Task: estimate the PET-OMat-S+D3(BJ) (machine-learned potential) result for BaAg₂SiSe₂S₂ in Fmm2, No. 42 (remark: doubtful: the cell and its end members may not have kept one structure).
Answer: energy of mixing from BaAg2SiSe4 and BaAg2SiS4 in the I-42m structure 6.336 meV/atom